monoclinic NbTe2 [C2/m] was studied in DFT-r2SCAN, where its root-mean-square Fermi speed ⟨v_F²⟩^(1/2) equals 3.61 10⁵ m/s and its r2SCAN mean in-plane plasma frequency ω$_p$,∥ equals 2.47 eV.
Within DFT-r2SCAN, As$_2$NaTc$_3$ [P6/mmm, #191] is found to have a root-mean-square Fermi speed ⟨v_F²⟩^(1/2) of 3.21 10⁵ m/s, an a-axis plasma frequency of 2.62 eV, an intraband plasma frequency for b-axis polarisation of 2.62 eV and a plasma frequency along the c axis of 3.85 eV.
Y4GeTe3 [R-3m] was studied in DFT-r2SCAN, where its root-mean-square Fermi speed ⟨v_F²⟩^(1/2) equals 5.56 10⁵ m/s, its a-axis plasma frequency equals 3.55 eV, its intraband plasma frequency for b-axis polarisation equals 3.55 eV and its plasma frequency along the c axis equals 2.64 eV.
D022 hafnium trialuminide was studied in DFT-r2SCAN, where its root-mean-square Fermi speed ⟨v_F²⟩^(1/2) equals 7.56 10⁵ m/s, its a-axis plasma frequency equals 5.17 eV, its intraband plasma frequency for b-axis polarisation equals 5.17 eV and its plasma frequency along the c axis equals 4.76 eV.
Within DFT-r2SCAN, LaPd$_2$Si$_2$ [C2/c, #15] is found to have a root-mean-square Fermi speed ⟨v_F²⟩^(1/2) of 4.29 10⁵ m/s and a middle plasma frequency divided by the lowest of 1.45.
C$_2$Hf$_3$O [C2/m, #12] was studied in DFT-r2SCAN, where its root-mean-square Fermi speed ⟨v_F²⟩^(1/2) equals 6.27 10⁵ m/s, its a-axis plasma frequency equals 3.89 eV, its intraband plasma frequency for b-axis polarisation equals 5.60 eV and its plasma frequency along the c axis equals 3.90 eV.
Within DFT-r2SCAN, Zr4CN3 [R-3m] is found to have a root-mean-square Fermi speed ⟨v_F²⟩^(1/2) of 8.74 10⁵ m/s, an a-axis plasma frequency of 7.26 eV, an intraband plasma frequency for b-axis polarisation of 7.26 eV and a plasma frequency along the c axis of 5.97 eV.
Within DFT-r2SCAN, 1T-platinum ditelluride is found to have a root-mean-square Fermi speed ⟨v_F²⟩^(1/2) of 6.59 10⁵ m/s, an a-axis plasma frequency of 4.44 eV, an intraband plasma frequency for b-axis polarisation of 4.44 eV and a plasma frequency along the c axis of 4.13 eV.
Within DFT-r2SCAN, BMoTi [Cmcm, #63] is found to have a root-mean-square Fermi speed ⟨v_F²⟩^(1/2) of 5.03 10⁵ m/s, an a-axis plasma frequency of 5.41 eV, an intraband plasma frequency for b-axis polarisation of 3.07 eV and a plasma frequency along the c axis of 6.18 eV.
AgZn$_3$ [P6$_3$/mmc, #194] was studied in DFT-r2SCAN, where its root-mean-square Fermi speed ⟨v_F²⟩^(1/2) equals 14.65 10⁵ m/s, its a-axis plasma frequency equals 8.84 eV, its intraband plasma frequency for b-axis polarisation equals 8.84 eV and its plasma frequency along the c axis equals 8.86 eV.
Within DFT-r2SCAN, CaNiSn [P2$_1$/c, #14] is found to have a root-mean-square Fermi speed ⟨v_F²⟩^(1/2) of 4.20 10⁵ m/s.
Within DFT-r2SCAN, Al$_3$AuNb$_3$ [Cmcm, #63] is found to have a root-mean-square Fermi speed ⟨v_F²⟩^(1/2) of 3.68 10⁵ m/s, an a-axis plasma frequency of 2.82 eV, an intraband plasma frequency for b-axis polarisation of 2.32 eV and a plasma frequency along the c axis of 3.40 eV.
In$_3$Sc$_2$ [P4/m, #83] was studied in DFT-r2SCAN, where its root-mean-square Fermi speed ⟨v_F²⟩^(1/2) equals 3.69 10⁵ m/s, its a-axis plasma frequency equals 3.10 eV, its intraband plasma frequency for b-axis polarisation equals 3.10 eV and its plasma frequency along the c axis equals 3.44 eV.
Within DFT-r2SCAN, AgSb$_2$Y [P4/nmm, #129] is found to have a root-mean-square Fermi speed ⟨v_F²⟩^(1/2) of 8.21 10⁵ m/s, an a-axis plasma frequency of 5.33 eV, an intraband plasma frequency for b-axis polarisation of 5.33 eV and a plasma frequency along the c axis of 1.93 eV.
ordered Hf$_{0.5}$Zr$_{0.5}$N [P4/mmm, #123] was studied in DFT-r2SCAN, where its root-mean-square Fermi speed ⟨v_F²⟩^(1/2) equals 10.89 10⁵ m/s, its a-axis plasma frequency equals 8.99 eV, its intraband plasma frequency for b-axis polarisation equals 8.99 eV and its plasma frequency along the c axis equals 9.12 eV.
Nb4SiC3 [P63/mmc] was studied in DFT-r2SCAN, where its root-mean-square Fermi speed ⟨v_F²⟩^(1/2) equals 4.50 10⁵ m/s, its a-axis plasma frequency equals 3.76 eV, its intraband plasma frequency for b-axis polarisation equals 3.76 eV and its plasma frequency along the c axis equals 5.08 eV.